Compound, Symmetry, System, Method, Remark, Ratio to the bulk's conductivity (at the same constant relaxation time)
cubic NiSi2, No. 225, "suspended (111)-oriented film, 1.86 nm in thickness,, 18 atomic layers, both faces Si-terminated and cut 0.78 Å above the next Ni layer, 300 K, current along [10-1]", PBEsol on rescaled r2SCAN geometries, not checked against measurements, 0.585
RhSi, Pnma, "free-standing 0.31 nm thick (010) film, 2 atomic layers, 300 K, current along [100]", r²SCAN, not checked against measurements; very sensitive to the Fermi level, 5.72